Simulation summary

| Compound | Case | Method | Remark | Mo 3d5/2 XPS peak position on a Fermi-referenced binding-energy scale calibrated with one measured line [eV] | Molybdenum 3d5/2 core-electron binding energy shift (ΔCEBE) from the same level in the substrate [eV] |
|---|---|---|---|---|---|
| bare Mo(110) surface | surface Mo atom (bonded to 10 Mo, and to O of the adsorbate; 0.1 Å above the adsorbate-free surface's top heavy atom) beside intact adsorbed RuCpEt(CO)2, surface coverage 0.89 nm⁻² | PBEsol ΔSCF on r²SCAN+rVV10 geometries | its lab check passed, but had no case like this | 227.87 | -0.02 |